At the HSE level, interstitial H in amorphous In-Ga-Zn oxide (In:Ga:Zn = 5:1:6) (162-atom sample no. 3, Fermi level at the conduction band minimum, against ½H2) (remark: a learned potential made the glass; the activation energy is too high, to judge by measurements) shows a lowest formation energy plus long-range migration barrier (charge +1) of -0.17 eV. According to optB88-vdW on rev-vdW-DF2 geometries, an ordered monolayer of the phosphonic acid C12H27O3P (R-PO(OH)2 → RPO3H* + ½ H2, R = dodecyl) on bare Nb(110) (remark: this kind of calculation missed its lab check) has a packing density with the lowest energy per molecule (out of 3.72, 4.34 and 5.21) of 3.72 molecules/nm².